Within PBEsol+DMFT, NbFe4B2 (No. 65) is found to have a theoretical electronic band gap of 0.00 eV.

Pb5CdS6(010) surface (No. 12) (d_slab = 12.3 Å) was studied in HSE06, where its theoretical electronic band gap equals 1.95 eV.

ZrTa3Al2C2(11-20) surface (No. 156) (d_slab = 4.7 Å) was studied in HISS, where its theoretical electronic band gap equals 0.00 eV.

Within SCAN+rVV10, Y3GeTe2(11-20) surface (No. 164) (d_slab = 8.5 Å) is found to have a theoretical electronic band gap of 0.00 eV.

MAX-phase Ti2GaN(10-10) surface (d_slab = 7.7 Å) was studied in r2SCAN, where its theoretical electronic band gap equals 0.00 eV.

Within HSE06, ordered Cd0.4Zn0.6S(100) surface (No. 5) (d_slab = 8.8 Å) is found to have a theoretical electronic band gap of 2.23 eV.

Within HSE06, Cu2SnTeS2 (Cc) is found to have a theoretical electronic band gap of 0.82 eV.

Within LDA, SrAgTeF(100) surface (No. 129) (d_slab = 4.3 Å) is found to have a theoretical electronic band gap of 1.08 eV.

Within HISS, CaNi4Ga6 (No. 187) is found to have a theoretical electronic band gap of 0.00 eV.

Within HSE06, Pt2NiGe4(11-20) surface (No. 166) (d_slab = 5.9 Å) is found to have a theoretical electronic band gap of 0.00 eV.

Ca2ZrO4(010) surface (No. 55) (d_slab = 4.9 Å) was studied in HSE06, where its theoretical electronic band gap equals 4.48 eV.

Within HSE06, BaSr4Ta4O15 (P3m1) is found to have a theoretical electronic band gap of 4.53 eV.

Within HSEsol, Ca2Mg6Y (No. 191) is found to have a theoretical electronic band gap of 0.00 eV.

Sc4SiPS2(100) surface (No. 119) (d_slab = 7.9 Å) was studied in HISS, where its theoretical electronic band gap equals 0.00 eV.

Within HSE06, KCdFCl2 (No. 11) is found to have a theoretical electronic band gap of 5.34 eV.

LaSbO4 (No. 15) was studied in r2SCAN+D4, where its theoretical electronic band gap equals 3.14 eV.